Task: estimate the r²SCAN+U result for spinel zinc manganese oxide.
Answer: spin magnetic moment of Mn 3.33 μB